Ti4TaV3Si8 (Pmm2); r2SCAN; near-Fermi-level density of states (DOS, window half-width ≈ 0.4 eV) 0.562 states/eV per atom